Calculated properties

compound & case & theory & remark & shortest bond from adsorbate Cl to surface Mo [angstrom] & largest change in Si-Cl bond length on adsorption [angstrom] & largest change in Si-H bond length on adsorption [angstrom] \\
\hline
SiHCl3 adsorbed on bare Mo(110) & coverage 0.89 per nm², intact & r2SCAN+rVV10 & at best metastable, as a reacted form is lower in r2SCAN+rVV10 & 2.77 & 0.018 & 0.003 \\